crystal; system; functional; remark; net GPC (Ru, 300 °C) [atoms/nm²]; net GPC (Ru, 400 °C) [atoms/nm²]
thermal ALD Ru on Ru(0001), pulse sequence [RuCl2(CO)3]2 → CH3CH2OH; doses: 10 Pa for 2 s then 100 Pa for 10 s, with 5 s purges; a mean-field microkinetic model on rev-vdW-DF2 (worse than guessing on published processes); "this model missed its lab check; the model has no sink for the precursor's carbon, so any that stays limits growth; by-products leave only because the model's crowding weakens their binding; unlimited, CVD-like growth from an endless supply of gas"; 0.37; 18